Simulation summary

formula & system & functional & remark & result \\
\hline
model SiOCH: methylated a-SiO$_{2}$, 2.8 Si-CH$_{3}$ nm⁻², 1.4 OH nm⁻² & 1,2-ethanedithiol adsorbed, 1.45 nm² supercell & transition-state theory on ωB97M-V//r2SCAN+rVV10 & not checked against measurements; one patch of a glass that a learned potential made; the slab may have a lower form & Arrhenius activation energy of molecular desorption (250 °C) 0.70 eV; log10 of the rate constant of molecular desorption in s⁻¹ (150 °C) 8.0; log10 of the rate constant of molecular desorption in s⁻¹ (250 °C) 9.6; log10 of the rate constant of molecular desorption in s⁻¹ (350 °C) 10.7; log10 of the rate constant of molecular desorption in s⁻¹ (450 °C) 11.4 \\
β-phase Si$_{3}$N$_{4}$(0001) covered by 6.0 OH and 6.0 NH per nm² & bis(tert-butylimido)bis(dimethylamido)molybdenum adsorbed, 1.50 nm² supercell & transition-state theory on r2SCAN+rVV10 & not checked against measurements; the slab has a lower form & Arrhenius activation energy of molecular desorption (250 °C) 1.03 eV; log10 of the prefactor of molecular desorption in s⁻¹ (250 °C) 20.3; log10 of the rate constant of molecular desorption in s⁻¹ (150 °C) 8.0; log10 of the rate constant of molecular desorption in s⁻¹ (250 °C) 10.4; log10 of the rate constant of molecular desorption in s⁻¹ (350 °C) 12.0; log10 of the rate constant of molecular desorption in s⁻¹ (450 °C) 13.1 \\